Computed values

crystal & system & theory & remark & result \\
\hline
bare monoclinic ZrO2(-111) & band of the symmetric C-H stretch of CH3 bonded to N (one mode per cell) at the reacting site after the step SiMe3(NMe2) → SiMe3* + NMe2*, 1.3 nm² cell & DFT (PBEsol) & not checked against measurements; the product may have lower forms; rough, from few k-points & infrared intensity (per cell, summed over both in-plane directions) 44 km/mol \\
reaction Al(CH3CH(CH2)CH3)2(Me-amd)* → Al(CH3CH(CH2)CH3)(Me-amd)* + CH3CH(CH2)CH3* on Al/Cu-terminated η2-CuAl(001) (axes b < c < a) & Me-amd: N,N'-dimethylacetamidinate & harmonic transition-state theory on rev-vdW-DF2 & this method missed its lab check on barriers & log10 of the forward rate constant in s⁻¹ (200 °C) 9.5; log10 of the forward rate constant in s⁻¹ (300 °C) 10.4; log10 of the forward rate constant in s⁻¹ (400 °C) 11.0; log10 of the backward rate constant in s⁻¹ (300 °C, per site at unit coverages) 0.8; log10 of the reaction probability per collision from the gas (300 °C) 0.0 \\